RPBE ΔSCF on r2SCAN+rVV10 geometries gives a surface Ni atom (bonded to 5 Si, and to Ta of the adsorbate; level with the adsorbate-free surface's top heavy atom) beside reacted Ta(NMe2)5 (split into C8H24N4Ta (on Ni and Si) and C2H6N (on Ni and Si)) on bare NiSi (010) substrate (Pnma axes, b < a, c) (coverage 0.44 per nm²) (remark: its lab check passed, but had no case like this; the thin slab distorts; the surface is metastable, as it has a lower form; its calibration, in a metal, may not carry over; other products may be lower) a core-level Ni 2p3/2 binding energy (from the Fermi level, calibrated to one measured line) of 853.30 eV.

PBEsol ΔSCF on r2SCAN+rVV10 geometries predicts that a Ni atom (in C8H18N2Ni; bonded to H and 2 N, and to 2 Si of the surface) of the adsorbed product of the step Si-H* + Ni(iPr-amd)2 → Si-Ni(iPr-amd)* + HiPr-amd (iPr-amd = N,N'-diisopropylacetamidinato) on H–Si(100)(2×1) with one Si–H bond per dimer atom (coverage 0.85 per nm²) (remark: its lab check passed, but had no case like this; its calibration, in a metal, may not carry over; the product may have lower forms; less sure for a transition metal in a compound) has a core-level Ni 2p3/2 binding energy (from the vacuum level of the adsorbate-free surface, calibrated to one measured line) of 857.61 eV.